Relaxed structures from a DFT study of Ir on Al's site in Al7BN8 (Cm)

They can include metastable forms and reference structures, such as a clean host or a free molecule. Learned potentials proposed many of the starting structures, and made any amorphous part.

A periodic cell (Al41B6IrN48, charge -1, atomic moments summing to 2.4 μB), relaxed in r2SCAN with forces of up to 0.27 eV/Å left:
96
Lattice="9.7657 0 0.0055 4.8829 -9.1373 0.0027 -0.0177 0 -10.5579" pbc="T T T"
N 5.256 -7.649 -9.666
N 10.424 -7.6 -9.658
Al 12.31 -7.581 -9.667
Al 2.476 -4.599 -9.672
Al 7.373 -4.557 -9.676
N 10.362 -4.601 -9.655
N 5.484 -4.542 -9.667
N 5.497 -1.556 -9.656
Al 7.37 -1.558 -9.667
Al 2.492 -1.47 -9.659
N 10.377 -1.499 -9.661
Ir 7.43 -7.416 -9.533
Al 4.941 -7.611 -7.866
Al 9.847 -7.649 -7.878
Al 4.95 -4.589 -7.89
Al 9.828 -4.557 -7.88
Al 4.954 -1.522 -7.881
Al 9.841 -1.53 -7.88
N 12.785 -7.485 -7.789
N 3.03 -4.704 -7.827
N 7.916 -4.408 -7.809
N 7.926 -1.64 -7.829
N 3.04 -1.421 -7.811
N 7.983 -7.839 -7.543
N 5.534 -6.094 -7.015
Al 7.381 -6.104 -7.035
N 10.577 -6.093 -7.04
B 12.211 -6.106 -7.021
Al 2.5 -3.059 -7.009
N 5.702 -3.052 -7.043
B 7.345 -3.054 -7.032
N 10.426 -3.046 -7.017
N 0.822 -0.01 -7.024
B 2.468 -0.027 -6.954
N 5.556 -0.027 -7.006
Al 7.386 -0.006 -7
N 12.745 -6.097 -5.414
N 7.865 -3.033 -5.436
N 2.98 -0.042 -5.359
Al 4.879 -6.095 -5.303
N 8.01 -6.078 -5.283
Al 9.882 -6.095 -5.287
N 3.133 -3.055 -5.28
Al 5.009 -3.047 -5.289
Al 9.761 -3.049 -5.303
Al 0.128 -0.007 -5.276
Al 4.877 -0.011 -5.297
N 8.019 -0.005 -5.271
N 5.497 -7.592 -4.385
Al 7.38 -7.582 -4.404
N 10.379 -7.642 -4.389
Al 12.26 -7.649 -4.389
N 5.489 -4.592 -4.391
Al 7.369 -4.583 -4.427
Al 2.496 -4.545 -4.395
N 10.385 -4.547 -4.39
Al 2.491 -1.58 -4.367
N 10.376 -1.559 -4.373
N 5.5 -1.508 -4.377
Al 7.38 -1.497 -4.387
Al 4.959 -7.621 -2.605
Al 9.837 -7.603 -2.611
N 7.922 -7.477 -2.573
Al 4.955 -4.552 -2.611
N 7.924 -4.646 -2.618
Al 9.837 -4.579 -2.612
N 3.042 -4.44 -2.555
Al 4.954 -1.535 -2.599
Al 9.842 -1.514 -2.598
N 12.81 -7.74 -2.55
N 3.038 -1.658 -2.538
N 7.927 -1.396 -2.547
N 5.703 -6.082 -1.784
N 10.438 -6.093 -1.759
B 7.352 -6.042 -1.813
N 10.59 -3.047 -1.757
N 5.716 0.001 -1.778
N 5.551 -9.136 -1.746
Al 7.392 -9.114 -1.726
Al 12.27 -6.09 -1.734
B 2.458 -3.041 -1.736
N 5.546 -3.045 -1.738
Al 7.389 -3.045 -1.727
B 7.34 -0.009 -1.749
N 7.925 -5.894 -0.368
N 7.857 -0.019 -0.167
N 2.984 -3.046 -0.143
Al 5.009 -6.083 -0.018
Al 9.77 -6.108 -0.029
N 12.893 -6.068 -0.015
Al 9.901 -3.052 0.003
Al 4.884 -3.045 -0.02
N 8.029 -3.032 0
N 3.206 -0.056 -0.046
Al 5.058 0 -0.005
Al 9.751 -0.023 -0.036

A periodic cell (Al104B15IrN120, charge -1, atomic moments summing to 0.7 μB), relaxed in r2SCAN with forces of up to 0.13 eV/Å left:
240
Lattice="9.7746 -9.1373 5.2844 -9.7746 -9.1373 -5.2844 4.8652 -9.1373 -10.5552" pbc="T T T"
Al 0.061 -22.861 -13.139
Al 0.054 -19.803 -13.13
N -1.848 -19.718 -13.058
Al 0.028 -16.793 -13.053
Al -4.773 -16.747 -13.129
Al 0.035 -13.702 -13.141
N -1.832 -17.037 -12.739
N 0.813 -21.333 -12.291
N -4.235 -15.225 -12.26
Al -2.392 -15.247 -12.287
N 0.799 -15.231 -12.287
B -2.438 -18.307 -12.16
N 0.664 -18.311 -12.249
N 2.976 -21.326 -10.684
N 2.965 -15.229 -10.683
N -1.917 -12.17 -10.668
N -1.924 -18.34 -10.566
Al -4.896 -15.23 -10.554
Al -0.017 -12.178 -10.562
N 3.159 -24.372 -10.543
Al 0.123 -21.333 -10.533
Al -0.028 -18.3 -10.537
N 3.129 -18.277 -10.535
N -1.772 -15.22 -10.524
Al 0.098 -15.228 -10.531
N 3.131 -12.177 -10.542
Al 2.509 -22.886 -9.65
Al 2.477 -16.787 -9.656
Al 2.483 -13.666 -9.657
Al 2.507 -10.677 -9.656
N 5.56 -25.865 -9.611
N 5.491 -22.81 -9.638
N 0.614 -19.792 -9.628
Al 2.491 -19.775 -9.649
N 5.484 -19.82 -9.637
N 0.597 -16.783 -9.645
N -4.286 -16.73 -9.633
Al -2.403 -16.726 -9.643
N 5.487 -16.722 -9.639
N -4.288 -13.725 -9.635
Al -2.406 -13.732 -9.649
N 0.603 -13.676 -9.645
N 5.485 -13.726 -9.64
N 0.619 -10.68 -9.647
N 5.491 -10.621 -9.624
Al 4.965 -22.862 -7.86
Al 0.066 -19.822 -7.857
Al 4.951 -19.788 -7.859
Al 9.832 -19.81 -7.853
Al 4.947 -16.764 -7.863
Al 0.058 -16.743 -7.867
Al 9.84 -16.743 -7.854
Al -4.826 -13.687 -7.86
Al 0.059 -13.711 -7.87
Al 4.948 -13.696 -7.863
Al -4.834 -10.662 -7.864
Al 0.072 -10.641 -7.87
N 3.039 -22.973 -7.801
N 7.907 -22.672 -7.767
N 7.916 -19.909 -7.796
N 3.033 -19.678 -7.806
N 3.029 -16.88 -7.816
N -1.859 -16.623 -7.796
N 7.921 -16.628 -7.8
N -1.858 -13.824 -7.801
N 7.918 -13.847 -7.796
N 3.03 -13.577 -7.818
N -6.747 -10.784 -7.825
N 3.033 -10.781 -7.809
Al 4.956 -10.672 -7.846
N -1.848 -10.527 -7.803
N 3.053 -7.493 -7.801
N 0.658 -21.329 -6.99
Al 2.499 -21.327 -6.987
N 5.695 -21.315 -7.009
B 7.332 -21.318 -6.993
N 10.421 -21.324 -6.994
N 0.811 -18.28 -7.028
B 2.446 -18.282 -7.01
N 5.538 -18.273 -6.998
Al 7.379 -18.271 -6.981
N 10.595 -18.275 -7.009
N -4.074 -15.225 -7.019
B -2.442 -15.227 -7.002
N 0.649 -15.227 -7.013
Al 2.49 -15.228 -7.011
N 5.703 -15.232 -7.023
B 7.338 -15.233 -7.003
N 10.433 -15.233 -6.992
B -7.323 -12.168 -7.003
N -4.239 -12.172 -6.998
Al -2.397 -12.174 -6.991
N 0.812 -12.176 -7.032
B 2.448 -12.168 -7.015
N 5.538 -12.193 -6.992
Al 7.381 -12.204 -6.97
N 5.688 -9.163 -6.972
N -4.057 -9.127 -7.033
B -2.441 -9.128 -7.011
N 0.655 -9.135 -6.992
Al 2.503 -9.134 -6.982
N 2.972 -18.279 -5.424
N 12.785 -18.259 -5.394
N -1.917 -15.226 -5.406
N 7.872 -15.238 -5.4
N -6.8 -12.177 -5.403
N 2.97 -12.168 -5.434
N -1.938 -9.116 -5.392
N 2.976 -6.091 -5.395
N 3.127 -21.322 -5.259
Al 5.005 -21.318 -5.256
Al 0.118 -18.278 -5.27
Al 4.872 -18.274 -5.284
N 8.021 -18.273 -5.254
Al 9.899 -18.273 -5.256
Al -0.018 -15.226 -5.298
N 3.13 -15.224 -5.292
Al 5.007 -15.23 -5.27
Al 9.772 -15.233 -5.276
Al -4.905 -12.172 -5.28
N -1.76 -12.173 -5.267
Al 0.115 -12.172 -5.277
Al 4.87 -12.191 -5.282
N -6.597 -9.214 -5.348
Al -4.77 -9.161 -5.283
Al -9.699 -9.099 -5.272
Al -0.023 -9.126 -5.28
Al 0.109 -6.094 -5.257
N 8.019 -12.205 -5.24
N 3.122 -9.136 -5.248
Al 4.998 -9.149 -5.233
N 0.605 -19.822 -4.365
Al 2.487 -19.828 -4.375
N 5.49 -19.767 -4.357
Al 7.372 -19.759 -4.362
Al -2.395 -16.784 -4.376
N 5.502 -16.778 -4.375
Al 7.379 -16.784 -4.369
N 0.603 -16.726 -4.389
Al 2.485 -16.718 -4.408
N 10.396 -16.728 -4.355
Al 12.283 -16.715 -4.361
N -4.279 -13.676 -4.367
Al -2.397 -13.667 -4.378
N 0.596 -13.722 -4.392
Al 2.477 -13.719 -4.43
N 5.506 -13.688 -4.373
Al 7.381 -13.694 -4.362
N 10.396 -13.743 -4.353
N -4.264 -10.687 -4.353
Al -2.394 -10.691 -4.364
N 0.6 -10.628 -4.368
Al 2.484 -10.628 -4.369
Al -2.455 -7.569 -4.358
N 0.603 -7.636 -4.359
Al 2.486 -7.644 -4.365
N 0.604 -4.548 -4.359
Al 2.488 -4.536 -4.367
N 5.476 -10.707 -4.339
Al 7.36 -10.74 -4.318
Al -7.268 -10.583 -4.345
N -4.413 -7.578 -4.341
Ir -6.958 -7.399 -4.186
Al 0.073 -16.754 -2.605
Al 9.851 -16.763 -2.579
Al 4.947 -16.738 -2.602
N 3.041 -16.626 -2.599
N 3.036 -13.765 -2.635
Al 0.065 -13.682 -2.608
Al 4.947 -13.714 -2.603
Al 9.851 -13.701 -2.577
Al 0.076 -10.67 -2.585
Al 4.941 -10.656 -2.566
Al 0.058 -7.6 -2.585
Al 4.951 -7.625 -2.574
Al 0.067 -4.576 -2.58
N -1.844 -16.878 -2.537
N 7.934 -16.875 -2.525
N -1.849 -13.576 -2.537
N 7.933 -13.589 -2.515
N -1.837 -10.789 -2.527
N 7.921 -10.807 -2.491
N 3.027 -10.524 -2.52
N 3.033 -7.734 -2.52
N -1.87 -7.493 -2.531
N -1.851 -4.696 -2.526
N 3.033 -4.443 -2.522
N 0.8 -15.212 -1.8
B 2.454 -15.162 -1.826
N 0.661 -18.257 -1.731
Al 2.499 -18.235 -1.729
Al -2.361 -15.23 -1.708
N 5.555 -15.231 -1.744
Al 7.386 -15.232 -1.708
N 10.594 -15.234 -1.727
B 12.235 -15.232 -1.712
B -2.425 -12.191 -1.724
N 0.66 -12.181 -1.726
Al 2.502 -12.187 -1.709
N 5.705 -12.192 -1.731
B 7.338 -12.19 -1.704
Al -2.374 -9.153 -1.702
N 0.816 -9.131 -1.741
B 2.45 -9.135 -1.722
N 5.538 -9.14 -1.713
Al 7.379 -9.142 -1.703
B -2.442 -6.089 -1.719
N 0.652 -6.091 -1.72
Al 2.495 -6.088 -1.704
Al -2.38 -3.043 -1.71
N 0.82 -3.039 -1.74
N 2.988 -15.043 -0.428
Al 4.824 -15.189 -0.055
N 7.864 -12.192 -0.109
N 2.978 -9.135 -0.121
Al 0.2 -15.222 -0.002
N 7.995 -15.238 0.032
Al 0.014 -12.186 -0.004
N 3.132 -12.18 0.025
Al 5 -12.184 0.025
Al 9.763 -12.187 0.007
Al 0.139 -9.136 0.021
Al 4.877 -9.14 0.004
N 8.016 -9.14 0.021
Al 0 -6.087 -0.001
N 3.135 -6.088 0.022
Al 5.012 -6.088 0.023
Al 0.147 -3.029 0.023
Al 2.513 -13.738 0.9
N 5.488 -13.736 0.918
Al 7.365 -13.739 0.918
Al 2.5 -10.7 0.915
N 5.502 -10.635 0.923
Al 7.382 -10.63 0.916
Al 2.502 -7.581 0.912
N 5.499 -7.639 0.919
Al 2.502 -4.591 0.912
Al 9.853 -10.638 2.705
N 7.936 -10.533 2.758
B 7.366 -9.129 3.56

A periodic cell (Al104B15IrN120, charge -1, atomic moments summing to 0.7 μB), relaxed in r2SCAN:
240
Lattice="9.7746 -9.1373 5.2844 -9.7746 -9.1373 -5.2844 4.8652 -9.1373 -10.5552" pbc="T T T"
Al 0.064 -22.857 -13.129
Al 0.062 -19.802 -13.123
N -1.843 -19.712 -13.053
Al 0.035 -16.788 -13.059
Al -4.782 -16.748 -13.116
Al 0.025 -13.698 -13.147
N -1.836 -17.026 -12.766
N 0.83 -21.333 -12.286
N -4.236 -15.223 -12.257
Al -2.395 -15.239 -12.285
N 0.79 -15.225 -12.287
B -2.437 -18.304 -12.166
N 0.665 -18.304 -12.246
N 2.982 -21.32 -10.673
N 2.959 -15.225 -10.683
N -1.92 -12.172 -10.668
N -1.92 -18.327 -10.571
Al 4.86 -15.221 -10.55
Al -0.021 -12.178 -10.561
N 3.141 -24.374 -10.532
Al 0.136 -21.323 -10.528
Al -0.024 -18.294 -10.532
N 3.131 -18.268 -10.528
Al -4.896 -15.226 -10.55
N -1.774 -15.22 -10.525
Al 0.097 -15.224 -10.528
N 3.125 -12.176 -10.544
Al 2.481 -13.665 -9.653
Al 2.495 -10.675 -9.66
N 5.547 -25.88 -9.602
Al 2.504 -22.879 -9.643
N 5.484 -22.813 -9.639
N 0.627 -19.782 -9.623
Al 2.5 -19.764 -9.642
N 5.484 -19.814 -9.632
N 0.598 -16.777 -9.637
Al 2.479 -16.78 -9.646
N -4.284 -16.724 -9.629
Al -2.402 -16.723 -9.635
N 5.483 -16.715 -9.63
N -4.288 -13.722 -9.63
Al -2.406 -13.732 -9.644
N 0.601 -13.675 -9.642
N 5.486 -13.726 -9.635
N 0.607 -10.679 -9.645
N 5.492 -10.63 -9.622
Al 4.965 -22.859 -7.855
Al 0.074 -19.813 -7.854
Al 4.951 -19.782 -7.855
Al 9.827 -19.806 -7.853
Al 4.946 -16.757 -7.855
Al 0.062 -16.733 -7.858
Al 9.838 -16.739 -7.851
Al -4.822 -13.684 -7.853
Al 0.064 -13.704 -7.863
Al 4.949 -13.691 -7.857
Al -4.826 -10.663 -7.863
Al 0.065 -10.636 -7.865
N 3.04 -22.968 -7.798
N 7.898 -22.673 -7.778
N 7.913 -19.904 -7.789
N 3.035 -19.669 -7.795
N 3.028 -16.873 -7.801
N -1.854 -16.614 -7.788
N 7.92 -16.624 -7.795
N -1.855 -13.819 -7.798
N 7.921 -13.841 -7.787
N 3.034 -13.58 -7.824
N -6.742 -10.809 -7.828
N 3.028 -10.76 -7.829
Al 4.949 -10.667 -7.845
N -1.856 -10.519 -7.8
N 3.049 -7.487 -7.796
N 0.661 -21.322 -6.987
Al 2.501 -21.322 -6.984
N 5.693 -21.312 -7.01
B 7.33 -21.317 -6.998
N 10.41 -21.324 -6.996
N 0.815 -18.272 -7.019
B 2.445 -18.27 -7
N 5.534 -18.268 -6.991
Al 7.375 -18.266 -6.976
N 10.584 -18.274 -7.002
N -4.067 -15.216 -7.011
B -2.436 -15.22 -6.996
N 0.653 -15.22 -7.002
Al 2.495 -15.216 -6.994
N 5.706 -15.231 -7.019
B 7.342 -15.232 -6.998
N 10.436 -15.231 -6.987
B -7.319 -12.189 -7.006
N -4.234 -12.168 -6.989
Al -2.391 -12.171 -6.98
N 0.804 -12.168 -7.034
N 5.539 -12.184 -6.993
Al 7.38 -12.197 -6.963
B 2.456 -12.142 -7.017
N 5.691 -9.16 -6.97
N -4.064 -9.118 -7.028
B -2.445 -9.121 -7.009
N 0.648 -9.129 -6.988
Al 2.498 -9.13 -6.978
N 2.967 -12.132 -5.511
N 2.969 -18.266 -5.4
N 12.776 -18.257 -5.393
N -1.908 -15.22 -5.397
N 7.884 -15.243 -5.4
N -6.796 -12.185 -5.399
N -1.938 -9.114 -5.386
N 2.977 -6.085 -5.397
N 3.128 -21.321 -5.257
Al 5.006 -21.317 -5.255
Al 0.118 -18.277 -5.266
Al 4.869 -18.268 -5.279
Al -0.009 -15.217 -5.285
N 3.133 -15.206 -5.265
Al 5.016 -15.216 -5.261
Al 9.777 -15.233 -5.271
Al -4.898 -12.176 -5.269
N -1.749 -12.173 -5.256
Al 0.128 -12.17 -5.268
Al 4.866 -12.19 -5.275
N -6.595 -9.235 -5.339
Al -4.766 -9.168 -5.276
Al -9.713 -9.117 -5.266
Al -0.02 -9.125 -5.271
Al 0.102 -6.09 -5.256
N 8.01 -18.268 -5.248
Al 9.887 -18.27 -5.249
N 8.038 -12.186 -5.242
N 3.12 -9.125 -5.246
Al 4.995 -9.143 -5.23
N 0.607 -19.821 -4.36
Al 2.487 -19.83 -4.376
N 5.486 -19.764 -4.357
Al 7.368 -19.759 -4.361
Al -2.4 -16.778 -4.379
N 5.482 -16.773 -4.358
Al 7.37 -16.777 -4.361
N 0.596 -16.726 -4.374
Al 2.473 -16.698 -4.39
Al 12.27 -16.72 -4.351
N -4.265 -13.675 -4.352
Al -2.38 -13.666 -4.36
N 0.621 -13.723 -4.378
N 5.567 -13.682 -4.411
Al 7.413 -13.686 -4.374
Al 2.511 -13.646 -4.444
Al -2.385 -10.69 -4.356
N 0.609 -10.626 -4.359
Al 2.499 -10.628 -4.357
N -4.426 -7.57 -4.352
Al -2.454 -7.566 -4.36
N 0.599 -7.629 -4.355
Al 2.484 -7.633 -4.359
N 0.603 -4.546 -4.355
Al 2.488 -4.537 -4.364
N 10.39 -16.728 -4.349
N 10.395 -13.737 -4.348
N -4.255 -10.688 -4.345
N 5.472 -10.698 -4.335
Al 7.361 -10.729 -4.316
Al -7.269 -10.601 -4.333
Ir -6.984 -7.418 -4.204
N 3.204 -13.327 -2.824
Al 0.031 -16.809 -2.607
Al 9.842 -16.758 -2.574
Al 4.946 -16.718 -2.582
Al 0.131 -13.7 -2.588
Al 9.851 -13.695 -2.571
Al 4.978 -13.624 -2.647
Al 0.083 -10.67 -2.576
Al 4.926 -10.644 -2.562
Al 0.052 -7.593 -2.582
Al 4.949 -7.61 -2.57
Al 0.058 -4.579 -2.578
N -1.862 -16.887 -2.534
N 7.924 -16.867 -2.517
N 3.001 -16.663 -2.532
N -1.808 -13.591 -2.52
N 7.943 -13.578 -2.518
N -1.83 -10.789 -2.517
N 7.936 -10.787 -2.491
N 3.013 -10.406 -2.491
N 3.034 -7.694 -2.52
N -1.879 -7.486 -2.531
N -1.861 -4.694 -2.529
N 3.034 -4.438 -2.517
N 0.802 -15.306 -1.757
N 5.539 -15.186 -1.771
N 0.653 -18.289 -1.724
Al 2.486 -18.325 -1.714
Al -2.363 -15.23 -1.705
Al 7.375 -15.211 -1.715
N 10.592 -15.229 -1.724
B 12.233 -15.228 -1.707
B -2.407 -12.19 -1.713
N 0.675 -12.18 -1.713
N 5.752 -12.15 -1.719
B 7.344 -12.155 -1.695
Al 2.523 -12.089 -1.726
Al -2.37 -9.149 -1.696
N 0.803 -9.115 -1.738
B 2.459 -9.109 -1.737
N 5.541 -9.125 -1.711
Al 7.38 -9.132 -1.699
B -2.449 -6.085 -1.718
N 0.646 -6.086 -1.713
Al 2.491 -6.075 -1.696
Al -2.391 -3.045 -1.709
N 0.818 -3.048 -1.738
B 2.321 -15.572 -1.621
N 2.988 -15.03 -0.463
Al 4.831 -15.177 -0.078
N 7.874 -12.18 -0.098
N 2.978 -9.116 -0.105
Al 0.156 -15.231 0.037
N 7.984 -15.229 0.029
Al 0.018 -12.179 -0.001
N 3.131 -12.164 0.026
Al 5.001 -12.171 0.014
Al 9.765 -12.185 0.011
Al 0.143 -9.127 0.023
Al 4.875 -9.13 0.005
N 8.018 -9.135 0.028
N 3.137 -6.08 0.028
Al 5.014 -6.08 0.028
Al 0.141 -3.035 0.025
Al 2.502 -13.721 0.88
N 5.473 -13.73 0.91
Al 7.356 -13.729 0.914
Al 2.502 -10.685 0.92
N 5.5 -10.627 0.925
Al 7.378 -10.624 0.919
Al 2.5 -7.572 0.919
N 5.498 -7.631 0.923
Al 2.501 -4.592 0.921
Al 9.837 -10.66 2.705
N 7.925 -10.535 2.76
B 7.352 -9.131 3.565

A periodic cell (Al104B15IrN120, atomic moments summing to 1.6 μB), relaxed in r2SCAN with forces of up to 0.10 eV/Å left:
240
Lattice="9.7746 -9.1373 5.2844 -9.7746 -9.1373 -5.2844 4.8652 -9.1373 -10.5552" pbc="T T T"
Al 0.058 -22.859 -13.137
Al 0.056 -19.799 -13.129
N -1.856 -19.696 -13.065
Al 0.064 -16.777 -13.067
Al -4.8 -16.741 -13.123
Al 0.049 -13.69 -13.135
N -1.83 -16.966 -12.814
N 0.81 -21.329 -12.288
N 0.657 -18.301 -12.251
N -4.239 -15.223 -12.265
Al -2.401 -15.22 -12.262
N 0.801 -15.221 -12.284
B -2.446 -18.3 -12.199
N 2.969 -21.323 -10.677
N 2.962 -15.228 -10.678
N -1.916 -12.175 -10.674
N -1.919 -18.307 -10.613
Al -4.902 -15.228 -10.553
Al 4.863 -15.226 -10.554
Al -0.016 -12.177 -10.556
N 3.144 -24.369 -10.536
Al 0.12 -21.327 -10.531
Al -0.02 -18.289 -10.536
N 3.125 -18.273 -10.53
N -1.769 -15.217 -10.521
Al 0.104 -15.224 -10.525
N 3.125 -12.177 -10.535
N 5.525 -25.88 -9.626
Al 2.494 -22.881 -9.644
N 5.486 -22.806 -9.633
N 0.608 -19.784 -9.627
Al 2.487 -19.769 -9.643
N 5.483 -19.819 -9.635
N 0.596 -16.778 -9.636
Al 2.477 -16.784 -9.646
N -4.284 -16.725 -9.634
Al -2.402 -16.717 -9.636
N 5.483 -16.723 -9.637
N -4.287 -13.727 -9.636
Al -2.406 -13.729 -9.639
N 0.601 -13.675 -9.637
Al 2.481 -13.667 -9.648
N 5.482 -13.729 -9.636
N 0.609 -10.679 -9.639
Al 2.492 -10.682 -9.646
N 5.486 -10.628 -9.627
Al 4.951 -22.855 -7.855
Al 0.066 -19.815 -7.853
Al 4.948 -19.785 -7.856
Al 9.832 -19.804 -7.851
Al 4.947 -16.762 -7.86
Al 0.061 -16.739 -7.857
Al 9.835 -16.74 -7.852
Al -4.824 -13.691 -7.859
Al 0.062 -13.712 -7.86
Al 4.946 -13.694 -7.857
Al -4.827 -10.672 -7.867
Al 0.069 -10.642 -7.862
N 3.032 -22.97 -7.798
N 7.914 -22.696 -7.783
N 7.915 -19.914 -7.795
N 3.031 -19.674 -7.8
N 3.029 -16.877 -7.805
N -1.856 -16.623 -7.793
N 7.917 -16.627 -7.798
N -1.855 -13.826 -7.796
N 7.915 -13.84 -7.797
N 3.029 -13.576 -7.806
N -6.742 -10.792 -7.823
N 3.032 -10.78 -7.801
Al 4.95 -10.672 -7.848
N -1.849 -10.531 -7.802
N 3.046 -7.492 -7.801
N 0.652 -21.326 -6.99
Al 2.493 -21.323 -6.983
N 5.698 -21.317 -7.011
B 7.329 -21.31 -6.988
N 10.418 -21.317 -6.989
N 0.812 -18.276 -7.018
B 2.444 -18.277 -7.003
N 5.535 -18.272 -6.995
Al 7.376 -18.27 -6.979
N 10.589 -18.272 -7.006
N -4.072 -15.226 -7.016
B -2.441 -15.226 -6.995
N 0.65 -15.225 -7
Al 2.49 -15.226 -6.995
N 5.7 -15.23 -7.018
B 7.332 -15.232 -6.997
N 10.425 -15.23 -6.987
B -7.324 -12.184 -7.005
N -4.236 -12.178 -6.996
Al -2.395 -12.177 -6.985
N 0.814 -12.176 -7.021
B 2.445 -12.175 -7.006
N 5.537 -12.187 -6.991
Al 7.379 -12.198 -6.97
N 5.695 -9.15 -6.988
N -4.058 -9.133 -7.038
B -2.437 -9.133 -7.014
N 0.65 -9.134 -6.986
Al 2.494 -9.135 -6.981
N 2.974 -18.276 -5.409
N 12.767 -18.263 -5.388
N -1.912 -15.226 -5.399
N 7.865 -15.233 -5.398
N -6.796 -12.194 -5.404
N 2.972 -12.171 -5.415
N -1.939 -9.123 -5.395
N 2.972 -6.091 -5.398
N 3.129 -21.325 -5.259
Al 5.005 -21.318 -5.255
Al 0.122 -18.274 -5.26
Al 4.874 -18.274 -5.28
N 8.019 -18.272 -5.254
Al 9.895 -18.27 -5.251
Al -0.014 -15.225 -5.285
N 3.131 -15.223 -5.273
Al 5.008 -15.227 -5.264
Al 9.763 -15.231 -5.272
Al -4.898 -12.183 -5.279
N -1.754 -12.18 -5.262
Al 0.121 -12.174 -5.265
Al 4.871 -12.184 -5.279
N -6.583 -9.255 -5.34
Al -4.734 -9.174 -5.286
Al -9.738 -9.126 -5.282
Al -0.025 -9.128 -5.275
N 3.123 -9.133 -5.252
Al 0.108 -6.094 -5.255
N 8.017 -12.193 -5.243
Al 5 -9.139 -5.238
N 0.606 -19.822 -4.361
Al 2.487 -19.832 -4.377
N 5.491 -19.77 -4.358
Al 7.372 -19.759 -4.363
Al -2.393 -16.782 -4.369
N 5.496 -16.775 -4.367
Al 7.375 -16.783 -4.368
N 0.608 -16.723 -4.371
Al 2.49 -16.716 -4.388
Al 12.265 -16.715 -4.359
N -4.275 -13.68 -4.361
Al -2.395 -13.67 -4.37
N 0.604 -13.724 -4.374
Al 2.484 -13.724 -4.403
N 5.5 -13.68 -4.367
Al 7.378 -13.684 -4.363
N 10.385 -13.738 -4.351
Al -2.386 -10.698 -4.36
Al -7.28 -10.638 -4.353
N 0.603 -10.626 -4.363
Al 2.486 -10.625 -4.367
N -4.402 -7.583 -4.35
Al -2.436 -7.574 -4.363
N 0.602 -7.636 -4.357
Al 2.485 -7.643 -4.364
N 0.601 -4.547 -4.359
Al 2.486 -4.537 -4.366
N 10.385 -16.725 -4.35
N -4.259 -10.696 -4.349
N 5.484 -10.693 -4.347
Al 7.366 -10.717 -4.334
Ir -7.037 -7.511 -4.277
Al 0.071 -16.756 -2.592
Al 9.844 -16.762 -2.573
Al 4.952 -16.737 -2.593
N 3.038 -16.62 -2.555
N 3.038 -13.79 -2.583
Al 0.066 -13.68 -2.595
Al 4.955 -13.708 -2.596
Al 9.844 -13.698 -2.574
Al 0.075 -10.666 -2.582
Al 4.948 -10.646 -2.572
Al 0.057 -7.601 -2.584
Al 4.952 -7.622 -2.573
Al 0.068 -4.579 -2.579
N -1.844 -16.875 -2.527
N 7.928 -16.874 -2.522
N -1.847 -13.578 -2.526
N 7.926 -13.58 -2.515
N -1.839 -10.788 -2.52
N 7.921 -10.792 -2.501
N 3.032 -10.524 -2.522
N 3.033 -7.735 -2.52
N -1.873 -7.49 -2.53
N -1.85 -4.692 -2.521
N 3.033 -4.445 -2.522
N 0.813 -15.214 -1.771
B 2.448 -15.176 -1.79
N 0.661 -18.265 -1.724
Al 2.496 -18.266 -1.737
Al -2.373 -15.229 -1.705
N 5.553 -15.225 -1.738
Al 7.388 -15.228 -1.71
N 10.589 -15.23 -1.725
B 12.225 -15.228 -1.711
B -2.427 -12.188 -1.718
N 0.661 -12.178 -1.72
Al 2.5 -12.175 -1.707
N 5.703 -12.182 -1.733
B 7.335 -12.182 -1.709
Al -2.375 -9.149 -1.698
N 0.817 -9.13 -1.738
B 2.45 -9.13 -1.72
N 5.54 -9.135 -1.711
Al 7.381 -9.136 -1.696
B -2.435 -6.084 -1.715
N 0.652 -6.094 -1.718
Al 2.494 -6.09 -1.702
Al -2.381 -3.04 -1.704
N 0.82 -3.044 -1.737
N 3.001 -15.051 -0.321
N 7.862 -12.184 -0.113
N 2.98 -9.13 -0.121
Al 0.164 -15.208 0.004
Al 4.873 -15.182 -0.038
N 7.994 -15.233 0.031
Al 0.003 -12.178 -0.003
N 3.136 -12.165 0.023
Al 5.009 -12.175 0.024
Al 9.762 -12.184 0.009
Al 0.136 -9.134 0.022
Al 4.88 -9.134 0.006
N 8.02 -9.137 0.028
N 3.138 -6.093 0.021
Al 5.014 -6.091 0.026
Al 0.136 -3.04 0.022
Al 2.498 -13.67 0.918
N 5.496 -13.724 0.925
Al 7.376 -13.732 0.921
Al 2.498 -10.683 0.915
N 5.502 -10.63 0.925
Al 7.383 -10.625 0.92
Al 2.499 -7.58 0.914
N 5.501 -7.639 0.924
Al 2.498 -4.606 0.913
Al 9.848 -10.646 2.705
N 7.932 -10.53 2.763
B 7.356 -9.13 3.565
